Calculated properties

We ran PBEsol on In3SrLiP4 (P-43m, #215) (remark: without LO-TO splitting) and found that its highest zone-center phonon frequency is 403 cm-1.
We ran PET-MAD-S 1.6 (machine-learned potential) on Nb2Ti2HfN5 (R-3m, #166) and found that its shear modulus (Hill average) is 123.7 GPa, its Young's modulus (Hill average) is 317.0 GPa, its elastic constant C11 is 385.9 GPa, its elastic constant C12 is 134.5 GPa, its elastic constant C13 is 190.6 GPa and its elastic constant C33 is 376.5 GPa.
We ran PBEsol on Zn3Mn (P4/mmm, #123) (biaxially strained by +1.6% in the (001) plane) and found that its density of states within about 0.4 eV of the Fermi level is 0.408 states/eV per atom, its largest spin moment on one atom is 2.658 μB, its energy relative to the unstrained cell is 2.211 meV/atom and its mean in-plane stress, positive in tension is 1.960 GPa. In the lab, unstrained Zn3Mn (α) shows an ordered moment of 2.5 μB (for Mn, neutron diffraction).
We ran PBEsol on Zr2PbBaO6 (P4/mmm, #123) (uniaxially strained by +1.5% along [110]) and found that its volume is 14.6 Å³/atom.
When TiMoVN3 (Imm2) (at 9 GPa) is calculated with MACE-MPA-0 (machine-learned potential), the volume is 9.1 Å³/atom.
When WMo3S8 (Cm) (+0.5% uniaxial strain along [001]) is calculated with PBE+D3(BJ), the lattice constant a is 24.07 Å, the lattice constant b is 3.151 Å, the lattice constant c is 5.492 Å, the density is 5.821 g/cm³, the mean distance to the nearest neighbour is 2.401 Å and the shortest distance from S to its first shell of neighbours is 2.399 Å.
When wurtzite gallium antimonide is calculated with WC, the lowest optical phonon at the zone centre (negative if imaginary) is 37.34 cm⁻¹.
We ran LDA on cubic perovskite rubidium manganese trifluoride (uniaxially strained by +1% along [110]) and found that its volume is 14.1 Å³/atom.
We ran LDA on SnCd3Ga2O8 (Cm, #8) and found that its formation energy is -1.63 eV/atom.
When C2SiN4 (Pm, #6) is calculated with PBEsol, the calculated smallest direct gap is 2.388 eV.
We ran CHGNet 0.3.0 (machine-learned potential) on TiHfS4 (I-4m2, #119) (external pressure of 5 GPa) and found that its volume is 19.4 Å³/atom.
When fluorite-type barium chloride (under uniaxial strain of +1.5% in the [001] direction, other dimensions fixed) is calculated with GLLB-SC (remark: doubtful), the mean electron effective mass is 0.44 m_e.
When Cd2MgS3 (P3m1, #156) is calculated with SevenNet-l3i5 (machine-learned potential), the formation energy is -0.89 eV/atom.
When Sr2TiSnO6 (Fm-3m) (+2% biaxial strain in the (001) plane) is calculated with rigid-ion Morse (force field), the energy relative to the unstrained cell is 8.413 meV/atom and the mean in-plane stress, positive in tension is 5.097 GPa.
We ran PBEsol on L12 Pt3Ti (Pm-3m, #221) and found that its bulk modulus is 268 GPa.
When SnCu2MgTe4 (I-4, #82) is calculated with PET-MAD-S 1.6 (machine-learned potential), the lowest optical phonon at the zone centre (negative if imaginary) is 52.71 cm⁻¹.